DFT results

With r2SCAN+rVV10, we obtain for wurtzite GaN with As replacing N at the 180° domain wall on (10-10) (IDB* zigzag wall, q = 0, 99 Å² of wall per defect) a d_min(As) at the lowest-energy domain-wall site of 2.24 angstrom, a net atomic charge of As from Bader analysis, most stable site at the DW of -1.02 e, a minimum bond length at As in the domain where the defect is lowest in energy of 2.24 angstrom and an As Bader charge in the more stable domain of -1.02 e.